Computed values

HSEsol predicts that monoclinic TaNb6Mo2 (100) (space group No. 12) (14.6 Å thick layer) (remark: doubtful: it includes the strain energy of another functional's geometry) has a surface energy of 3.21 J/m2.
GGA-PBEsol gives orthorhombic RbSr2TaO5 (010) (space group No. 71) (6.2 Å thick layer) a surface energy of 0.85 J/m2.
r2SCAN+SOC gives orthorhombic HgZnSeTe (010) (space group No. 31) (8.7 Å thick layer) a surface energy of 0.15 J/m2.
PET-OMat-S (machine-learned potential) predicts that tetragonal KAgC2 (110) (space group No. 123) (12.0 Å thick layer) has a surface energy of 0.11 J/m2.
PET-OMat-S (machine-learned potential) gives tetragonal Zr4FeAg (101) (space group No. 124) (8.4 Å thick layer) a surface energy of 1.49 J/m2.
r²SCAN predicts that tetragonal Y5Bi4Se (100) (space group No. 87) (9.7 Å thick layer) has a surface energy of 0.75 J/m2.
GGA-PBEsol predicts that triclinic CuClI (100) (space group No. 2) (12.1 Å thick layer) has a surface energy of 0.24 J/m2.
GGA-PBEsol predicts that orthorhombic V3Al (010) (space group No. 65) (4.2 Å thick layer) has a surface energy of 2.17 J/m2.
r2SCAN+SOC gives the (11-20) surface of Nb4B2SnS (space group P-6m2) (8.2 Å film) (remark: doubtful: it includes the strain energy of another functional's geometry) a surface energy of 2.50 J/m2.
HSE predicts that the (110) surface of VPd (space group P4/mmm) (5.6 Å film) (remark: doubtful: it includes the strain energy of another functional's geometry) has a surface energy of 2.30 J/m2.
GAM gives tetragonal PdNi2Zn3 (110) (space group No. 123) (3.9 Å thick layer) (remark: doubtful: it includes the strain energy of another functional's geometry) a surface energy of 1.43 J/m2.
PET-MAD-S 1.6 (machine-learned potential) gives rhombohedral Bi2SbTe (11-20) (space group No. 166) (6.9 Å thick layer) a surface energy of 0.51 J/m2.
HSE gives rhombohedral SrRh2Zn (10-10) (space group No. 166) (7.6 Å thick layer) (remark: doubtful: it includes the strain energy of another functional's geometry) a surface energy of 1.28 J/m2.
PET-OMAD-S (machine-learned potential) gives orthorhombic TeSe (001) (space group No. 19) (5.6 Å thick layer) a surface energy of 0.17 J/m2.
HSE gives tetragonal Y3PSb2 (001) (space group No. 139) (8.9 Å thick layer) (remark: doubtful: it includes the strain energy of another functional's geometry) a surface energy of 0.45 J/m2.
HSE03 predicts that trigonal CaScCu2Ge2 (11-20) (space group No. 164) (4.2 Å thick layer) (remark: doubtful: it includes the strain energy of another functional's geometry) has a surface energy of 1.25 J/m2.
r²SCAN gives the (010) surface of B4PAs2Sb (space group Cm) (3.4 Å film) a surface energy of 1.04 J/m2.
HSE gives trigonal potassium bismuth disulfide (10-10) (space group No. 164) (14.0 Å thick layer) (remark: doubtful: it includes the strain energy of another functional's geometry) a surface energy of 0.25 J/m2.
r²SCAN predicts that tetragonal CaAu2GaAl (100) (space group No. 119) (6.2 Å thick layer) has a surface energy of 1.01 J/m2.
PET-OMAD-S (machine-learned potential) predicts that the (100) surface of InGa3Al2N6 (space group C2) (14.4 Å film) has a surface energy of 1.99 J/m2.
r²SCAN gives rhombohedral PtNi3 (10-10) (space group No. 166) (5.3 Å thick layer) a surface energy of 2.09 J/m2.
HSE gives tetragonal PtNiSi (100) (space group No. 129) (12.4 Å thick layer) (remark: doubtful: it includes the strain energy of another functional's geometry) a surface energy of 2.03 J/m2.
PET-OMat-S+D3(BJ) (machine-learned potential) gives hexagonal ordered Ba0.5Ca0.5As (11-20) (space group No. 187) (11.8 Å thick layer) a surface energy of 0.86 J/m2.
GGA-PBEsol gives orthorhombic LaO3 (001) (space group No. 63) (6.2 Å thick layer) a surface energy of 0.78 J/m2.